Al(N(CH3)2)2Cp adsorbed on Al-terminated NiAl(100) by rev-vdW-DF2 (remark: an adsorbate's ring lies on the surface, and has nearly left its metal) → nearest-neighbor distance from adsorbate Al to surface Al 2.74 Å, smallest bond length between Al of the adsorbate and Ni of the surface 2.75 Å, smallest bond length between N of the adsorbate and Al of the surface 2.02 Å, smallest bond length between C of the adsorbate and Al of the surface 2.03 Å, Al–N bond distance in the adsorbate 1.98 Å, longest intra-adsorbate C-N bond length 1.49 Å
AlH(acac) on Al-terminated Ni2Al3(10-11), acac: acetylacetonate by rev-vdW-DF2 → nearest-neighbor distance from adsorbate Al to surface Al 2.72 Å, smallest bond length between O of the adsorbate and Al of the surface 1.87 Å, smallest bond length between C of the adsorbate and Al of the surface 2.14 Å, longest intra-adsorbate C-C bond length 1.52 Å, longest intra-adsorbate Al-O bond length 1.91 Å, longest intra-adsorbate C-O bond length 1.50 Å
Al(CH3)3 adsorbed on Al-terminated RuAl(100) precovered with 1.9 chd per nm², 1.61 nm² cell, chd: 1,3-cyclohexadiene by rev-vdW-DF2 → nearest-neighbor distance from adsorbate Al to surface Al 2.61 Å, smallest bond length between Al of the adsorbate and Ru of the surface 2.67 Å, smallest bond length between C of the adsorbate and Al of the surface 2.27 Å, longest intra-adsorbate Al-C bond length 2.12 Å